DFT results

Task: estimate the GGA-PBE result for FeCo7 [Fmmm].
Answer: longest Fe bond length in the first coordination shell 2.527 Å